When monoclinic ordered In0.25Ga0.5Al0.25As [Pm] (uniaxial strain ε = +0.75% along [100]) is calculated with DFT-r2SCAN, the theoretical lowest direct band-gap energy E_dir is 0.594 eV. We ran WC on monoclinic Ag2 Au1 Te2 [C2/m] and found that its R(589 nm) is 54.50 %, its refractive index n (λ = 589 nm) is 2.650, its imaginary part of the refractive index at 589 nm is 3.158, its refractive index n (λ = 193 nm) is 1.166 and its imaginary part of the refractive index at 193 nm is 1.795.